DFT results

Q: What does GGA-PBE give for the (11-20) surface of MgZnO2 in R3m (8.2 Å film)?
A: The ionization potential is 5.53 eV.

Task: estimate the RPBE result for a two-dimensional (2D) nanosheet of TaRhTe<sub>3</sub>S (remark: doubtful: it includes the strain energy of another functional's geometry).
Answer: energy of mixing from TaRhTe4 and TaRhS4 as such sheets -33.87 meV/atom

Q: What does GGA-PBE give for monoclinic Co<sub>2</sub>Ni<sub>3</sub>Cu in Cm, #8?
A: The density is 8.935 g/cm³, the mean distance to the nearest neighbour is 2.455 Å, the lattice constant a is 9.241 Å, the lattice constant b is 2.497 Å, the lattice constant c is 5.970 Å and the β of the conventional cell is 105.3 °.

Task: estimate the GGA-PBE result for YNbO4 in P21 (remark: doubtful: it includes the strain energy of another functional's geometry).
Answer: formation energy -3.06 eV per atom